Calculated properties

| formula | system | theory | remark | adsorption energy of the unreacted molecule (negative = exothermic) [eV] | reaction energy at infinite separation of both reactants and products [eV] | reaction energy with products still adsorbed, relative to the separated reactants [eV] | energy to desorb the gaseous product [eV] |
|---|---|---|---|---|---|---|---|
| (100) face of ZnCl₂ in the δ phase | ligand transfer Cl* + HCOOH → HCOO* + HCl, which hands HCOO to a top Zn atom (originally bonded to 4 Cl), periodic surface cell, 1.82 nm² in area | RPBE//r²SCAN+rVV10 | not checked against measurements | 0.11 | 0.49 | 0.46 | 0.03 |